Calculated properties

At the r2SCAN+U, at the ground state's structure level, AlYO3 (space group Ia-3) (site: Y1) shows an estimated energy of the trivalent cerium 5d state below the bottom of the conduction band of 0.73 eV. According to r2SCAN+rVV10, iridarsenite (IrAs2) has a calculated electronic band gap of 0.91 eV. When it is measured, the optical gap is 1.0 eV (298 K, approximate).